First-principles data

Compound	Space group	System	Method	Remark	Result	measured
Nb2VRh	P4/mmm, tetragonal	+4.5% (001) biaxial strain, out-of-plane dimension fixed	PBEsol	-	lowest optical phonon at the zone centre (negative if imaginary) 105.5 cm⁻¹	-
Sc2TiZnC	P4/mmm, tetragonal	-	HSE06	-	lowest optical phonon at the zone centre (negative if imaginary) 122.5 cm⁻¹	-
VPdNi2Ge2	P4mm	at 10 GPa	r2SCAN	-	lowest optical phonon at the zone centre (negative if imaginary) 106.6 cm⁻¹	-
1T-platinum ditelluride	-	-2.4% isotropic strain within the (0001) plane	SevenNet-0 (machine-learned potential)	-	lowest optical phonon at the zone centre (negative if imaginary) 86.16 cm⁻¹	-
ScPd5S	P4/mmm, tetragonal	-	PBEsol	-	lowest optical phonon at the zone centre (negative if imaginary) 95.40 cm⁻¹; resistivity from phonons at 300 K (in the basal plane) 47.20 μΩ cm; resistivity from phonons at 300 K (along c) 39.61 μΩ cm; electron-phonon coupling constant λ 0.310; electrons' mean free path at 300 K 5.865 nm	-
L12 Pt3Mg	-	-	vdW-DF2	-	lowest optical phonon at the zone centre (negative if imaginary) 94.56 cm⁻¹	-
Mn5Fe	P-62m, hexagonal	[11-20]–[1-100] shear strain: +3.38%	PET-OMat-S (machine-learned potential)	-	lowest optical phonon at the zone centre (negative if imaginary) 153.4 cm⁻¹	-
WTiSi2	P4mm, tetragonal	-	PBEsol	-	lowest optical phonon at the zone centre (negative if imaginary) 190.3 cm⁻¹; resistivity from phonons at 300 K (in the basal plane) 11.28 μΩ cm; resistivity from phonons at 300 K (along c) 27.07 μΩ cm; electron-phonon coupling constant λ 0.366; electrons' mean free path at 300 K 8.352 nm	-
Na2PtSe2	Cmc21, orthorhombic	-1.2% [010] uniaxial strain	PET-MAD-S 1.6 (machine-learned potential)	-	lowest optical phonon at the zone centre (negative if imaginary) 20.61 cm⁻¹	-
CaLa2CuAl3Ge2	Amm2, orthorhombic	-	PET-OMat-S (machine-learned potential)	-	lowest optical phonon at the zone centre (negative if imaginary) 90.19 cm⁻¹	-
cupric oxide	P42/mmc, tetragonal	-	r2SCAN	-	lowest optical phonon at the zone centre (negative if imaginary) 177.4 cm⁻¹; resistivity from phonons at 300 K (in the basal plane) 47.90 μΩ cm; resistivity from phonons at 300 K (along c) 24.03 μΩ cm; electron-phonon coupling constant λ 0.465; electrons' mean free path at 300 K 3.499 nm	-
EuOH	R-3m, rhombohedral	-3% isotropic strain within the (0001) plane	PBEsol	-	lowest optical phonon at the zone centre (negative if imaginary) 98.81 cm⁻¹	-
In2Ga2PAs3	R3m, rhombohedral	+2% isotropic strain within the (10-10) plane	PBEsol	-	lowest optical phonon at the zone centre (negative if imaginary) 37.91 cm⁻¹	-
boron triiodide	P63/m, hexagonal	-	HSE06+D3	-	lowest optical phonon at the zone centre (negative if imaginary) 17.75 cm⁻¹	-
W3TiV2C6	P3m1, trigonal	-	PBEsol	-	lowest optical phonon at the zone centre (negative if imaginary) 49.27 cm⁻¹	-
Rh2ZnIn	P4/mmm, tetragonal	-2% isotropic strain within the (110) plane	HSE06	-	lowest optical phonon at the zone centre (negative if imaginary) 130.6 cm⁻¹	-
Ca2SnGeS4	P2/m	on the lattice of Ca2SnGeSe4	SevenNet-l3i5 (machine-learned potential)	-	lowest optical phonon at the zone centre (negative if imaginary) -105.2 cm⁻¹	-
VTaP2	Imm2	-	PBEsol	-	lowest optical phonon at the zone centre (negative if imaginary) 180.7 cm⁻¹	-
Sn4BN3	Pm-3m	-	PET-OMAD-S (machine-learned potential)	-	lowest optical phonon at the zone centre (negative if imaginary) 87.91 cm⁻¹	-
GaBP2	P3m1, trigonal	-	PET-OMAD-S (machine-learned potential)	-	lowest optical phonon at the zone centre (negative if imaginary) 109.5 cm⁻¹; mean lattice thermal conductivity at 300 K 51.40 W/(m K); lattice thermal conductivity across the c axis at 300 K 55.49 W/(m K); lattice thermal conductivity along the c axis at 300 K 43.22 W/(m K); mean lattice thermal conductivity at 300 K with a single isotope of each element 54.53 W/(m K)	-
ZrNiCdAl	P-6m2, hexagonal	-	SevenNet-0 (machine-learned potential)	-	lowest optical phonon at the zone centre (negative if imaginary) 85.88 cm⁻¹	-
BeHg4S3Te2	R3m, rhombohedral	-	r2SCAN	doubtful	lowest optical phonon at the zone centre (negative if imaginary) -100.7 cm⁻¹	-
ZrAuIn	P63mc, hexagonal	-	HSE06	-	lowest optical phonon at the zone centre (negative if imaginary) 67.08 cm⁻¹	-
Cu2ZnSnSeTe3	Cm, monoclinic	+1% isotropic strain within the (001) plane	r2SCAN	-	lowest optical phonon at the zone centre (negative if imaginary) 53.91 cm⁻¹	-
VNb4	C2/m, monoclinic	-	PET-OMat-S (machine-learned potential)	-	lowest optical phonon at the zone centre (negative if imaginary) 83.20 cm⁻¹	-
silver aluminum sulfide	Pna21, orthorhombic	-	r2SCAN	-	lowest optical phonon at the zone centre (negative if imaginary) 36.40 cm⁻¹; mean electronic relative permittivity 5.223; long-wavelength refractive index (mean over directions) 2.285	AgAlS2 (chalcopyrite, I-42d): refractive index 2.3
Cd2Ga2S5	P-3m1, trigonal	-	r2SCAN+D3(BJ)	-	lowest optical phonon at the zone centre (negative if imaginary) 38.52 cm⁻¹	-
Hf3C2	P-3m1, trigonal	in the unit cell of Sc3C2	PBEsol	-	lowest optical phonon at the zone centre (negative if imaginary) 82.17 cm⁻¹	-
Mg3Al2O6	R3m	-	r2SCAN	-	lowest optical phonon at the zone centre (negative if imaginary) 85.38 cm⁻¹; mean electronic relative permittivity 2.944; long-wavelength refractive index (mean over directions) 1.716; birefringence (extraordinary less ordinary index) -0.022	-
CsNaCl2	P4/nmm, tetragonal	-	MACE-MPA-0+D3(BJ) (machine-learned potential)	-	lowest optical phonon at the zone centre (negative if imaginary) 31.08 cm⁻¹	-
C3BrN	P21/m	at 3 GPa	HSE06+D3	-	lowest optical phonon at the zone centre (negative if imaginary) 63.32 cm⁻¹	-
Cs3Ta2NbO9	Cmmm	-	SevenNet-l3i5 (machine-learned potential)	-	lowest optical phonon at the zone centre (negative if imaginary) -291.3 cm⁻¹	-